With r2SCAN meta-GGA, we obtain for Mo$_2$PtRh (Cmmm) a density of states within about 0.2 eV of the Fermi energy of 0.681 states/eV per atom, an avg. Fermi velocity v$_F$ of 4.933 10⁵ m/s, a polarization-averaged intraband plasma energy of 6.692 eV and a ρ$_{0λ}$ averaged over transport directions of 7.562 10⁻¹⁶ Ω m². Calculations on AlB2-type titanium diboride (+2.4% biaxial strain in the (10-10) plane) with HSEsol yield a computed VBM–CBM gap of 0.00 eV. In experiments on unstrained TiB2 (P6/mmm), the band gap is 0 eV (a metal, no gap). With r2SCAN meta-GGA, we obtain for dihafnium sulfide (P6$_3$/mmc) (-0.75% biaxial strain in the (0001) plane) a strain component in the direction normal to (0001) of 0.500 %. Calculations on magnesium germanium nitride (R$\bar{3}$m) with PBEsol+D3 yield a conduction-band effective mass of 0.39 m₀. With vdW-DF2, we obtain for MgY$_2$HfO$_6$ (R3) a conduction-band effective mass of 0.54 m₀. With HSE06 hybrid DFT, we obtain for HfPb$_2$GeO$_8$ (Cmm2) (on the lattice of HfSn2GeO8) a computed minimum direct band gap of 2.555 eV. With HSE06 hybrid DFT, we obtain for Mn$_6$N (P$\bar{3}$1m) (+1.6% biaxial strain in the (0001) plane) a lowest optical phonon frequency at Γ (imaginary shown as negative) of -40.51 cm-1. With GGA-PBEsol, we obtain for CsKO (R3m) (remark: doubtful) a lattice parameter c of 18.73 angstrom.